formula & symmetry & case & theory & remark & ionization energy [eV] & experimental value \\
\hline
Sr$_{6}$SeTe$_{5}$ & C2/m, no. 12 & (010) face, 13.9 Å thick layer & HSE12s & - & 4.7 & - \\
BaCa4Te5 & C2/m & (110) surface, 8.6 Å film & TM & - & 4.7 & - \\
2H-WTe2 & P63/mmc & sheet, 2 layers & DFT (LDA) & - & 5.0 & - \\
B$_{2}$CS & I$\bar{4}$2d, no. 122 & (110) face, 8.8 Å thick layer & MVS & - & 5.3 & - \\
Pb$_{2}$PdCl$_{6}$ & P2$_{1}$/c, no. 14 & (001) face, 16.1 Å thick layer & rev-vdW-DF2 & - & 6.2 & - \\
germanium disulfide & Fdd2, no. 43 & (100) face, 11.9 Å thick layer & DFT-PBEsol & doubtful: the cells may differ in a second way, such as a distortion that only some of them made, so their differences needn't come from the stated change & 6.2 & - \\
CaPb2Br6 & - & S substituting for Br (next to 3 Pb) in a sheet, 1 in 18 & HISS & - & 7.7 & - \\
CsK$_{4}$H$_{5}$ & C2/m, no. 12 & (010) face, 8.1 Å thick layer & HSEsol & - & 3.9 & - \\
Al5P2As3 & C2 & (100) surface, 13.3 Å film & BEEF-vdW & - & 5.2 & - \\
InGaF$_{6}$ & R$\bar{3}$, no. 148 & (11$\bar{2}$0) face, 7.8 Å thick layer & DFT-r2SCAN & - & 10.1 & - \\
monoclinic gallium telluride & - & two-dimensional (2D) nanosheet, number of layers: 2 & DFT (LDA) & - & 4.9 & GaTe (C2/m): ionisation energy 4.95 eV \\
PtSSe & Cm, no. 8 & two-dimensional (2D) nanosheet, 1-layer-thick film & rVV10 & doubtful & 5.8 & - \\